Simulation summary

Q: What does ωB97X-D3(BJ) give for gaseous NbCl5(PH3)⁻ (doublet, anion of: pentachloro(phosphine)niobium)?
A: The zero point energy (ZPE) is 0.924 eV.

Task: estimate the r²SCAN+rVV10 result for AlN (wurtzite), Gd content 33.3% of cation sites ((0001) film at -3% biaxial strain, one quasi-random Al32Gd16N48 cell) (remark: not checked against measurements).
Answer: static dielectric constant in the c-plane, strain-clamped 11.12 and low-frequency dielectric constant for E ∥ c, clamped cell 12.50